At the HSE06 hybrid DFT level, Sr2Ir3AgGa4 [P-4m2, no. 115] shows a DOS near EF (about ±0.4 eV) of 0.381 states/eV per atom.
At the rVV10 level, a neutral Hf-on-Pt antisite in HfPtNiZn [I-4m2] (32-atom cell) shows a DOS near EF (about ±0.4 eV) of 0.554 states/eV per atom.
According to r2SCAN meta-GGA, HfNbCSn [P-3m1, no. 164] has a DOS near EF (about ±0.4 eV) of 0.364 states/eV per atom.
At the BEEF-vdW level, titanium-site tungsten (site 1 of 5) in Ti5Ta3N4 [P4mm, no. 99] (1 in 20) shows a DOS near EF (about ±0.4 eV) of 0.707 states/eV per atom.
At the rMS-RPBEl level, iridium-site platinum in IrSb [P6_3/mmc, no. 194] (1 in 24) shows a DOS near EF (about ±0.4 eV) of 0.475 states/eV per atom.
According to GGA-PBEsol, Zr substituting for Y in La2YSnN [P2/m] (1 in 6) has a DOS near EF (about ±0.4 eV) of 0.731 states/eV per atom.
At the r2SCAN+SOC level, NbRh2Al [P4/mmm, no. 123] shows a DOS near EF (about ±0.4 eV) of 0.509 states/eV per atom.
According to r2SCAN+D3(BJ), neutral nitrogen at an interstitial site in WRh3 [C2/m, no. 12] (32-atom cell) has a DOS near EF (about ±0.4 eV) of 0.714 states/eV per atom.
At the DFT-LDA level, boron-site gallium in beta-tungsten monoboride (1 in 14) shows a DOS near EF (about ±0.4 eV) of 0.387 states/eV per atom.
According to r2SCAN meta-GGA, a neutral missing platinum atom (next to 6 La and 1 Ru) in La6RuPt2Pd [R3, no. 146] (30-atom cell) has a DOS near EF (about ±0.4 eV) of 0.848 states/eV per atom.
At the r2SCAN meta-GGA level, Cu10Sn5Te13I2 [Cm, no. 8] (middle pair) (remark: doubtful: the average over energy may be far from the value at the Fermi level itself, and can even change the other way) shows a DOS near EF (about ±0.4 eV) of 0.168 states/eV per atom.
According to HSE06 hybrid DFT, tungsten-site chromium in ε-ditungsten carbide (1 in 18) has a DOS near EF (about ±0.4 eV) of 0.446 states/eV per atom.